DFT results

crystal	functional	remark	Gibbs energy of reaction at 200 °C and 1 bar [kJ/mol]	Gibbs energy of reaction at 300 °C and 1 bar [kJ/mol]	Gibbs energy of reaction at 400 °C and 1 bar [kJ/mol]
gas-phase ligand exchange Cu(P(CH3)3)Cp + AlH3 → CuH(P(CH3)3) + AlH2Cp	ωB97M-V//ωB97X-D3(BJ)	not checked against measurements	22.0	19.3	16.4